Computed values

Crystal  Case  Functional  Remark  Principal value of A(⁶⁹Ga) closest to zero [MHz]  ⁶⁹Ga A-tensor eigenvalue of intermediate magnitude [MHz]  Largest-magnitude principal value of the ⁶⁹Ga hyperfine tensor [MHz]
gallium nitride (GaN)  Mn_{Ga}–Al_{Ga} pair, charge -1, spin 5/2, about C1 symmetry, nucleus: Ga with 4 N at 1.91 to 1.96 Å, 3.18 Å from the atom with the most spin  HSE06  the isotropic part lacks core polarization  7.22  7.95  9.43